Simulation summary

Within PBEsol ΔSCF on HSE06 geometries, an O atom (bonded to 4 Hf at 2.13 to 2.30 Å; 3.4 Å from the defect's centre; 1.4 Å into the amorphous HfO2 from the interface) at interstitial H (charge +1; 1.9 Å into the amorphous HfO2 from the interface) in a stack of amorphous HfO2 on amorphous Al2O3 (remark: atoms' shifts narrowly missed their lab check; one small model of the interface; includes a wider rearrangement of the stack) is found to have an EB − ⟨EB⟩ for O 1s (average taken inside the amorphous HfO2 without the defect) of 0.84 eV, an initial-state component of the O 1s binding-energy shift, referenced to the average peak position inside the pristine a-HfO2 of 0.76 eV and a final-state term in ΔEB(O 1s), taking the interior mean of the defect-free amorphous HfO2 as zero of 0.08 eV.

An O atom (bonded to 3 Zr at 2.03 to 2.35 Å; 3.6 Å from the defect's centre; 1.7 Å into the amorphous ZrO2 from the interface) at interstitial H (charge -1; 4.0 Å into the amorphous ZrO2 from the interface) in a stack of all-amorphous ZrO2-on-Al2O3 stack was studied in r2SCAN ΔSCF on HSE06 geometries (remark: atoms' shifts narrowly missed their lab check; one small model of the interface; includes a wider rearrangement of the stack), where its O 1s core-level shift relative to the same atom in the defect-free structure equals -0.13 eV.

Within HSE06 ΔSCF, an O atom (bonded to 1 Ga at 1.81 Å, 1 Al at 1.83 Å and 1 Mg at 1.94 Å; bonded to the added Mg; 0.3 Å into the amorphous Al2O3 from the interface) at a Ga dangling bond (backed by two As and one O) with Mg in place of the Ga (charge +2; 0.2 Å into the amorphous Al2O3 from the interface) in a stack of Al2O3 on the Ga-terminated (001) face of GaAs (remark: atoms' shifts narrowly missed their lab check; one small model of the interface; includes a wider rearrangement of the stack; atoms move off their sites; the defect has rebonded away from its first site) is found to have an O 1s core-level shift relative to the same atom in the defect-free structure of 0.98 eV.

Within r2SCAN ΔSCF, an O atom (neighbours Ga at 1.84 Å (which has 4 O), In at 2.17 Å (5 O), In at 2.45 Å (5 O), In at 2.47 Å (6 O); 2.49 Å from the defect) at an O vacancy holding two H (charge 0; as two H on metals; the missing O was bonded to 1 In and 2 Ga; nearest metals Ga at 1.8 Å, In at 2.2 Å, Ga at 2.4 Å, Ga at 3.4 Å and Ga at 3.8 Å) in amorphous In-Ga-Zn oxide (In:Ga:Zn = 2:3:1) (remark: not checked against measurements; a learned potential made the glass) is found to have an O 1s binding energy relative to the average for oxygen in the defect-free film of -0.40 eV.

Within r2SCAN ΔSCF on HSE06+D3(BJ) geometries, an O atom (bonded to 2 Hf at 1.96 Å with an angle of 138°; 3.0 Å from the defect's centre; 1.7 Å into the amorphous HfO2 from the interface) at an O dangling bond (backed by one Hf) with F in place of the O (charge 0; 1.5 Å into the amorphous HfO2 from the interface) in a stack of a-HfO2/1L-WS2 heterostructure (remark: atoms' shifts narrowly missed their lab check; one small model of the interface) is found to have an EB − ⟨EB⟩ for O 1s (average taken inside the amorphous HfO2 without the defect) of -0.66 eV.

Within r2SCAN ΔSCF on r2SCAN+rVV10 geometries, an O atom (bonded to H and C, and to La of the surface; donating an H bond to O) of intact adsorbed MeOH on bare (0001)-oriented slab of hexagonal La2O3 (surface concentration Γ = 0.83 nm⁻²) (remark: its lab check passed, but had no case like this; the substrate's O line converged slowly; at best metastable, as a reacted form is lower; a little less sure, as it converged slowly) is found to have an O 1s binding energy shift relative to the substrate peak of 3.92 eV and a final-state contribution to the O 1s core-level shift relative to the substrate peak of 1.99 eV.

Within PBEsol ΔSCF on r2SCAN geometries, La on Al's site next to Zr on Al's site in alpha-Al2O3 in R-3c (charge +1, atom: O with 2 Al at 1.86 to 1.87 Å, 1 Zr at 2.09 Å and 1 La at 2.54 Å, 2.1 Å from the defect) (remark: such values missed their lab check) is found to have a ΔBE(O 1s) vs. defect-free bulk of -0.08 eV.

An O atom (bonded to 3 La at 2.26 to 2.56 Å; 2.4 Å from the defect's centre; 5.3 Å into the amorphous La2O3 from the interface) at an O vacancy (charge +1; spin moment 1 μB; 3.5 Å into the amorphous La2O3 from the interface) in a stack of amorphous La2O3 on amorphous HfO2 was studied in PBEsol ΔSCF on HSE06 geometries (remark: atoms' shifts narrowly missed their lab check; one small model of the interface; the mean of any spin-split line), where its EB − ⟨EB⟩ for O 1s (average taken inside the amorphous La2O3 without the defect) equals -0.27 eV.

Within r2SCAN ΔSCF on r2SCAN+rVV10 geometries, an O atom (in C3H9O4Si; bonded to 2 O) of the adsorbed product of the step O-SiHMe(OEt)* + O3 → O-SiMe(OEt)(OOOH)* (earlier: SiHMe(OEt)2 binds at O-H and loses OEt as EtOH) on hydroxylated α-cristobalite SiO2(101) (single silanols, 4.9 OH/nm²) (surface concentration Γ = 0.61 nm⁻²) (remark: not checked against measurements; the product may have lower forms; less sure, as electrons probably drifted into a level that the hole pulls down) is found to have an O 1s core-level shift relative to O bonded to 2 O in gas-phase O3 of -6.20 eV and a final-state effect on the O 1s binding-energy shift with respect to O bonded to 2 O in gaseous O3 of -2.02 eV.

A pair made of titanium substituting for magnesium and interstitial hydrogen (Ti_Mg–H_i) in rock-salt magnesia (charge +1, atom: O with 1 Ti at 2.10 Å and 5 Mg at 2.13 to 2.21 Å, 2.1 Å from the defect) was studied in HSE06 ΔSCF on r2SCAN geometries (remark: such values missed their lab check), where its ΔBE(O 1s) vs. defect-free bulk equals 0.65 eV.

An O atom (neighbours Zn at 2.04 Å (which has 4 O), Zn at 2.05 Å (3 O), In at 2.06 Å (6 O), In at 2.13 Å (6 O); 3.56 Å from the defect) at an O vacancy holding one H (charge -1; as H on metal; the missing O was bonded to 1 In, 1 Ga and 1 Zn; nearest metals In at 1.9 Å, Ga at 2.0 Å, Zn at 2.4 Å, In at 2.5 Å and Ga at 3.0 Å) in amorphous phase of In-Ga-Zn-O with 3:2:1 cation stoichiometry was studied in LAK ΔSCF on r2SCAN geometries (remark: not checked against measurements; a learned potential made the glass; it may ionize in a larger cell; metals trap two of the electrons, and in HSE06 such forms are almost never as stable as charge +1; includes a lasting rearrangement of the glass; without the cell's charged background, about 0.2 eV higher per unit of positive charge), where its O 1s binding energy relative to the average for oxygen in the defect-free film equals -0.18 eV.

Within HSE06 ΔSCF on r2SCAN geometries, an O atom (of a hydroxyl; neighbours Ga at 1.93 Å (which has 5 O), Ga at 1.94 Å (4 O); H at 0.970 Å; 0.97 Å from the defect) at interstitial H (charge +1; as a hydroxyl; nearest metals Ga at 2.5 Å, Ga at 2.5 Å, Zn at 2.9 Å, In at 3.0 Å and In at 3.9 Å) in amorphous phase of In-Ga-Zn-O with 1:2:1 cation stoichiometry (remark: a learned potential made the glass; without the cell's charged background, about 0.2 eV higher per unit of positive charge) is found to have an O 1s binding energy relative to the average for oxygen in the defect-free film of 2.16 eV.